Calculated properties

According to PET-OMAD-S (machine-learned potential), Zr substituting for Ti (next to 3 Se and 3 Te) in Ti2Pd3Te8Se2 (space group P3m1) (1 in 6) (remark: doubtful: it includes the strain energy of another functional's geometry) has an energy of substitution of -0.72 eV.
At the DFT-HSE06 level, Cd on the Li site in orthorhombic LiCaSb (space group Pnma, orthorhombic) (on 1 of 8 sublattice sites) (remark: doubtful: it includes the strain energy of another functional's geometry) shows an energy of substitution of 1.67 eV.
According to r²SCAN+D3(BJ), Re on the W site in delta-WC (on 1 of 18 sublattice sites) has an energy of substitution of 0.10 eV.
According to DFT-HSE06, Sr on the Ba site (10-fold site) in tetragonal Ba3VO5 (space group I4/mcm, tetragonal) (on 1 of 12 sublattice sites) (remark: doubtful: it includes the strain energy of another functional's geometry) has an energy of substitution of 0.44 eV.